Ni₅PdPt₆ (Immm) / DFT-r2SCAN / μ0M: 0.51 T / spin polarization P at the Fermi energy: -61 %
NiRu₂ (C2/c) / DFT-r2SCAN / μ0M: 0.067 T / spin polarization P at the Fermi energy: -4 %
RbTl₂VF₆ (P2₁/c) / r2SCAN+U / μ0M: 0.12 T
BiSc₆O₁₂ (R3̄) / DFT-r2SCAN / μ0M: 0.052 T / spin polarization P at the Fermi energy: -87 %
Ca3V10O25 (P1) / r2SCAN+U / μ0M: 0.15 T
HgNpSnCl6 (P312) / r2SCAN+rVV10 / μ0M: 0.11 T
Ni8In (I4/mmm) / DFT-r2SCAN / μ0M: 0.50 T / spin polarization P at the Fermi energy: -65 %
Nb₂Te₃Se (P6̄m2) / r2SCAN+rVV10 / μ0M: 0.13 T / spin polarization P at the Fermi energy: -30 %
NiRh₃Pt₁₂ (P4/mmm) / DFT-r2SCAN / μ0M: 0.38 T / spin polarization P at the Fermi energy: -12 %
Na₃Ni₂SnO₆ (P1̄) / r2SCAN+U / μ0M: 0.27 T
HfNiRhPt (Pmmm) / DFT-r2SCAN / μ0M: 0.13 T / spin polarization P at the Fermi energy: -64 %
Ni₃Cu (Pmmm) / DFT-r2SCAN / μ0M: 0.52 T / spin polarization P at the Fermi energy: -71 %
LiV₂O₃(PO₄) (P2₁) / r2SCAN+U / μ0M: 0.20 T
CuAm₂(SO₄)₂(TeO₃)₂ (P1̄) / DFT-r2SCAN / μ0M: 0.43 T
LaEuZr₂O₇ (Imma) / DFT-r2SCAN / μ0M: 0.45 T
Ce₂YNi₂Si₂ (R3̄m) / DFT-r2SCAN / μ0M: 0.096 T / spin polarization P at the Fermi energy: 55 %
TiNiRhPt (Pmmm) / DFT-r2SCAN / μ0M: 0.15 T / spin polarization P at the Fermi energy: -58 %
AgCrCl₆ (C2/m) / r2SCAN+U+rVV10 / μ0M: 0.14 T / spin polarization P at the Fermi energy: 3 %
MoPt₉Zn₂ (P4/mmm) / DFT-r2SCAN / μ0M: 0.025 T / spin polarization P at the Fermi energy: 6 %
CrZn₄ (I4/m) / DFT-r2SCAN / μ0M: 0.62 T / spin polarization P at the Fermi energy: -13 %
FeNbTe2 (P21/c) / r2SCAN+rVV10 / μ0M: 0.24 T / spin polarization P at the Fermi energy: 32 %
CoSeI (Pmmn) / r2SCAN+rVV10 / μ0M: 0.014 T / spin polarization P at the Fermi energy: 30 %
CaLa2Cu (P4mm) / DFT-r2SCAN / μ0M: 0.056 T / spin polarization P at the Fermi energy: -8 %
Cu9Fe9S16 (P-42m) / DFT-r2SCAN / μ0M: 0.062 T / spin polarization P at the Fermi energy: 46 %
Al₂AmTe₄ (P4/nbm) / r2SCAN+rVV10 / μ0M: 0.37 T
TlCaTiCl6 (C2/c) / r2SCAN+U+rVV10 / μ0M: 0.044 T
SrCr₅S₈ (Cm) / DFT-r2SCAN / μ0M: 0.18 T / spin polarization P at the Fermi energy: 96 %
VMoF6 (Fm-3m) / r2SCAN+U / μ0M: 0.092 T
Ca₂Ag₂F₇ (C2/m) / DFT-r2SCAN / μ0M: 0.071 T / spin polarization P at the Fermi energy: -100 %
VNiRhGa (F4̄3m) / DFT-r2SCAN / μ0M: 0.53 T / spin polarization P at the Fermi energy: 24 %
Ba2RuNbO6 (Fm-3m) / DFT-r2SCAN / μ0M: 0.088 T / spin polarization P at the Fermi energy: -100 %
SrAg₂CuF₆ (P2₁/c) / DFT-r2SCAN / μ0M: 0.079 T